r2SCAN run on amorphous In-Zn-O with In:Zn = 1:3, 54 Zn atoms, defect-free quenched configuration #4 (remark: not checked against measurements; a learned potential made the glass) finished: standard deviation over atoms of the initial-state Zn 1s shift = 0.30 eV, lowest initial-state Zn 1s binding-energy shift (relative to their mean) = -0.48 eV, highest initial-state Zn 1s binding-energy shift (relative to their mean) = 1.20 eV
r2SCAN run on amorphous In-Zn-O with In:Zn = 1:2, 48 Zn atoms, defect-free quenched configuration #1 (remark: not checked against measurements; a learned potential made the glass) finished: standard deviation over atoms of the initial-state Zn 1s shift = 0.26 eV, lowest initial-state Zn 1s binding-energy shift (relative to their mean) = -0.70 eV, highest initial-state Zn 1s binding-energy shift (relative to their mean) = 0.69 eV
r2SCAN run on amorphous indium gallium zinc oxide with an atomic ratio of In:Ga:Zn = 2:2:1, 14 Zn atoms, defect-free quenched configuration #3 (remark: not checked against measurements; a learned potential made the glass) finished: standard deviation over atoms of the initial-state Zn 1s shift = 0.27 eV, lowest initial-state Zn 1s binding-energy shift (relative to their mean) = -0.46 eV, highest initial-state Zn 1s binding-energy shift (relative to their mean) = 0.63 eV
r2SCAN run on low-density non-crystalline InGaZnO4 (mass density 4.75 g/cm³), 24 Zn atoms, defect-free quenched configuration #5 (remark: not checked against measurements; a learned potential made the glass) finished: standard deviation over atoms of the initial-state Zn 1s shift = 0.29 eV, lowest initial-state Zn 1s binding-energy shift (relative to their mean) = -0.83 eV, highest initial-state Zn 1s binding-energy shift (relative to their mean) = 0.53 eV